First-principles data

At the r2SCAN level, the Σ59 (7-13)[11-2] symmetric tilt grain boundary in fcc Ir (remark: this method missed its lab check) shows an interfacial energy of the grain boundary of 1.906 J/m² and a V_xs/A of 0.45 Å.
At the HSE06-D3(BJ) level, the band of the N-H stretch of NH bonded to Hf and Si (one mode per cell) at the reacting site after the step N-H* + HfCl4 → N-HfCl3* + HCl on NH₂-functionalized (101) face of α-cristobalite SiO₂ (4.9 groups/nm²) (1.6 nm² surface cell) (remark: not checked against measurements; one of several forms of this termination; the product may have lower forms) shows an IR intensity per cell with the field normal to the surface of 0.9 km/mol.